We ran r2SCAN meta-GGA on the recoil ejection of F from the surface of clean Ge(100)-p(2×2) buckled-dimer surface after addition of 0.8 HF per nm² (outermost F atom with 1 F-Ge bond to the surface, recoil along the outward surface normal, 1.28 nm² cell, 0 K) (remark: Bader's method divides the host's own bonds unreliably) and found that its mean Bader charge on the bonded Ge neighbors before the kick is 0.63 e.
When an O atom (bonded to 3 In and 1 Zn; 2.67 Å from the defect) at interstitial H (charge +1; as a hydroxyl; nearest metals Ga at 2.3 Å, In at 2.6 Å, In at 2.8 Å, Ga at 3.1 Å and In at 3.2 Å) in amorphous indium gallium zinc oxide with an atomic ratio of In:Ga:Zn = 2:1:1 is calculated with HSE06 on r2SCAN geometries (remark: such values missed their lab check; a learned potential made the glass; includes a lasting rearrangement of the glass), the ¹⁷O QCC (C_Q) is -2.06 MHz.
We ran r2SCAN+rVV10 on r2SCAN geometries on an extra Ga atom in hydrogenated amorphous silicon carbonitride (SiCN:H) with 21% H (mean over cells' lowest sites) (remark: not checked against measurements; the glass is a bond-switching model; the guest binds to a flaw of the glass in some cells) and found that its transition level ε(+/0) measured from the VBM is 2.35 eV.
When a fluorine–carbon defect pair (F_O–C_O) in sapphire (aluminum oxide) (charge -3, C1 symmetry, atom: the defect's C, with 5 Al as neighbours) is calculated with r2SCAN meta-GGA, the highest single-atom vibrational wavenumber with all other atoms frozen is 935 1/cm, the Einstein-oscillator wavenumber ν̃_E for one atom vibrating along its second-stiffest axis in an otherwise rigid lattice is 813 1/cm and the Einstein wavenumber along the softest principal axis (all other atoms fixed) is 628 1/cm.
We ran r2SCAN meta-GGA on MgZnO2 (Pmc21) with Sb on 3.12% of the Zn sites (6.6×10²⁰ cm⁻³) (ordered alloy, periodic array of neutral dopants, at the undoped r2SCAN lattice, site symmetry m, no spin-orbit coupling) (remark: not checked against measurements; another form is close in energy, and other methods may prefer it) and found that its height of the Fermi level above the conduction band bottom in the undoped crystal with the same free-electron density and a uniform neutralising background is 0.754 eV.
When Al(CH3)2Cl adsorbed on Al/Ni-terminated NiAl(110) precovered with 3.7 (Cp) per nm² (1.64 nm² cell) is calculated with optB88-vdW//rev-vdW-DF2 (remark: the same calculation in rev-vdW-DF2 missed its lab check on clean surfaces; the clean surface's cell may differ in width; it binds differently on the clean surface), the change in adsorption energy relative to the clean surface (positive = weaker binding) is 0.36 eV.
We ran optB88-vdW//rev-vdW-DF2 on Ru(acac)2(CO)2* → Ru(CH3C(O)CHC(CH2)O)(acac)(CO)2* + H* on O-modified Ru(10-15) (O coverage 5.9 nm⁻²) (1.69 nm² cell, acac: acetylacetonate) (remark: the same calculation in rev-vdW-DF2 missed its lab check on clean surfaces' barriers; the layer rearranges into a higher form than its reference, and a lower one may exist; the search may have missed a lower arrangement of the layer; it binds differently on the clean surface) and found that its difference in gas-referenced transition-state energy between the covered and clean surfaces (covered − clean) is 1.92 eV.
We ran r2SCAN meta-GGA on interstitial magnesium (Mg_i) in Nb4N3 in No. 139 (remark: not checked against measurements) and found that its Mg defect formation energy (reference: elemental bulk Mg) is 6.81 eV.
When H interstitial in amorphous SnO2 is calculated with HSE06 (relaxed in HSE06) + transition-state theory with r2SCAN prefactors (remark: a learned potential made the glass; the activation energy is too high, to judge by measurements on In-Ga-Zn oxides), the standard deviation among samples of the activation energy of the defect diffusivity D, charge +1, 100 to 400 °C is 0.19 eV.
When InAlP2 (P-4m2) with Be on 12.5% of the In sites (1.4×10²¹ cm⁻³) (ordered alloy, periodic array of neutral dopants, at the undoped r2SCAN lattice, no spin-orbit coupling) is calculated with HSE06 on r2SCAN geometries (remark: not checked against measurements), the doped-to-undoped band velocity ratio at the Fermi surface, corrected for supercell band folding is 1.02, the Bloch spectral weight of the unfolded band at the Fermi level EF is 96 %, the site-projected band weight on Be (Fermi surface) is 1.4 % and the pre-doping band weight on the replaced atom at EF is 2.2 %.
When a C atom (bonded to 3 F and C; one of 2 alike) of intact adsorbed hexafluoroacetylacetone (enol) on clean (10-10) surface of GaN (areal coverage of 1.01 per square nanometer) is calculated with r2SCAN on r2SCAN+rVV10 geometries (remark: at best metastable, as a reacted form is lower), the C Bader charge (ground state) is 1.89 e and the range of initial-state C 1s core-level shifts among like atoms (max − min) is 0.12 eV.
When a vacancy–silicon defect pair (V_O–Si_Hf) in monoclinic hafnia in No. 14 (3-coordinate O site, mean O–Hf bond length 2.08 Å, spin-only moments 0 μB (charge +2) and 1 μB (charge +1)) is calculated with DD-r2SCAN (remark: one charge is never the lowest (negative U); such values missed their lab check), the reorganisation energy λ for q = +2, starting at the q = +1 equilibrium geometry is 1.50 eV, the electron–phonon coupling strength (Huang–Rhys factor) in charge state +2, from the geometry of charge state +1 is 61, the effective vibrational quantum ħΩ at charge +2 along the generalized coordinate Q between charge states +2 and +1 is 21 meV, the reorganisation energy λ for q = +1, starting at the q = +2 equilibrium geometry is 1.36 eV, the electron–phonon coupling strength (Huang–Rhys factor) in charge state +1, from the geometry of charge state +2 is 54 and the effective vibrational quantum ħΩ at charge +1 along the generalized coordinate Q between charge states +2 and +1 is 21 meV.
When SiHI* dissociation to SiI* + H* on the CoSi2(110) surface exposing both Co and Si is calculated with optB88-vdW//rev-vdW-DF2 (remark: the same calculation in rev-vdW-DF2 missed its lab check), the barrier height from the adsorbed reactant to the transition state is 0.30 eV.
When Os on Ga's site in β-Ga2O3 in C2/m (charge +1, spin 1, on the Ga site with 6 O at a mean 2.00 Å, about Cs symmetry, nucleus: Ga with 4 O at 1.82 to 1.88 Å, 3.38 Å from the atom with the most spin, mean of 2 alike) is calculated with r2SCAN on HSE06 geometries (remark: the isotropic part lacks core polarization; in a test radical the isotropic part was over 25% off the all-electron value), the ⁶⁹Ga isotropic hyperfine coupling is 21.9 MHz and the Ga-69 dipolar hyperfine constant A_dip (A∥ = A_iso + 2A_dip) is 1.84 MHz.
We ran HSE06-D3(BJ)//r2SCAN+rVV10 on the reaction NiCl2(NH3)* + NH3(g) → NiCl2(NH3)2* at a top Ni atom (originally bonded to 5 O) on clean (100) surface of NiO (A = 1.38 nm² per surface cell) (remark: not checked against measurements) and found that its reaction energy of the ligand's uptake is -0.65 eV.
When an iridium substitutional on zirconium (Ir_Zr) in baddeleyite (zirconium dioxide) (charge -2, spin 1/2, about C1 symmetry, nucleus: O with 3 Zr at 2.05 to 2.14 Å, 3.11 Å from the atom with the most spin) is calculated with r2SCAN on HSE06 geometries (remark: this charge is never the stable one; in a test radical the isotropic part was over 25% off the all-electron value), the ¹⁷O A_iso is -3.36 MHz and the ¹⁷O anisotropic HFCC A_aniso (A∥ = A_iso + 2A_aniso) is -0.93 MHz.
When the pre-reaction complex of the gas-phase ligand exchange Rh(CH3)Cl2 + Al(CH3)3 → Rh(CH3)2Cl + Al(CH3)2Cl (triplet state) is calculated with ωB97X-D3(BJ), the entropy relative to the separated reactants at 298 K and 1 bar is -173.9 J/(mol K), the r(Rh–Al) for the extra bond linking the two reactants is 2.53 Å, the MBO(Rh–Al) for the additional bond between reactants 1 and 2 is 0.35, the sum of Hirshfeld charges on the atoms of the first reactant is -0.04 e and the integrated spin density on the atoms of reactant 1 is 1.75.
When an erbium substitutional on barium (Er_Ba) in tetragonal perovskite BTO is calculated with r2SCAN meta-GGA (remark: the perfect host is probably unstable at 0 K), the nearest-neighbour Er–O distance, charge state +1 is 2.25 Å and the Δr(Er) from the lattice site, q = +1 is 0.60 Å.
We ran r2SCAN+rVV10 on the band of the bend of OH bonded to Si (mixed with the Si-O stretch of O bonded to Mg and Si; one mode per cell) at the reacting site after the step O-SiMe3* + MgCp2 → O-Mg(C5H5)* + Si(C5H5)Me3 (earlier: SiMe3(NMe2) binds at O-H and loses NMe2 as HNMe2) on α-cristobalite SiO2(101) with 4.9 single silanols per nm² (1.6 nm² cell) (remark: the product may have lower forms) and found that its contrib. of named motion to band is 61 %.
We ran rev-vdW-DF2 on SiH3SiHSiH3/RhSi(011) (MnP-type, b < a < c setting, Si-terminated) with 12.6 Si/nm² preadsorbed (lateral cell area: 1.58 nm²) (remark: this method missed its lab check on clean surfaces; an adsorbate has partly split; the search may have missed a lower arrangement of the layer; the clean surface was searched harder than the layer) and found that its change in adsorption energy relative to the clean surface (positive = weaker binding) is 0.94 eV.
When the reaction Si2H6* + F* → SiH3SiH2* + HF* on Si-terminated IrSi(011) (axes b < a < c) precovered with 5.1 F per nm² (lateral cell area: 1.57 nm²) is calculated with optB88-vdW//rev-vdW-DF2 (remark: the same calculation in rev-vdW-DF2 missed its lab check on clean surfaces' barriers; an adsorbed state may be short-lived; it may split as it lands; the surface itself rearranges; the layer rearranges into a higher form than its reference, and a lower one may exist; the barrier may be too high, as the path starts above the reactants' lowest state; the saddle has no imaginary mode on a rigid slab; DFT didn't follow the whole path), the activation energy relative to the separately adsorbed reactants is 0.94 eV.
We ran LAK on r2SCAN geometries on an In atom (with a share of the trapped electrons; neighbours O at 2.08, 2.11 and 2.18 Å; nearest metal Ga at 2.71 Å; 1.66 Å from the defect) at an O vacancy (charge 0; the missing O was bonded to 2 In and 1 Ga; nearest metals Ga at 1.5 Å, In at 1.7 Å, In at 2.5 Å, Ga at 2.8 Å and Zn at 3.1 Å) in amorphous In-Ga-Zn oxide (In:Ga:Zn = 2:3:1) (remark: such values missed their lab check, which had only other elements; a learned potential made the glass) and found that its ¹¹⁵In quadrupolar coupling constant C_Q is -390 MHz and its asymmetry ηQ of the quadrupole coupling tensor is 0.33.
We ran r2SCAN+rVV10 on the removal of one surface atom as Mo(g) on initially unpassivated molybdenum (211) surface with bromine adsorbed to an areal density of 4.1 atoms/nm² (A = 0.97 nm² per surface cell) (remark: not checked against measurements; an upper bound; r2SCAN+rVV10's magnetism here may be an artefact) and found that its removal energy at the easiest site found, with any ligands taken from the surface is 7.14 eV.
When interstitial O next to a vacancy of Zr in ZrAl in Cmcm is calculated with r2SCAN + defect scattering theory (remark: not checked against measurements; only metastable, as the same atoms are lower as a pair), the orientationally averaged specific residual resistivity (dilute limit) is 51.8 μΩ cm per at.%, the dρ_0,a/dc (c → 0) is 23.1 μΩ cm per at.%, the specific residual resistivity along the b axis (dilute limit) is 74.0 μΩ cm per at.% and the Δρ0,c per at.% in the dilute limit is 58.2 μΩ cm per at.%.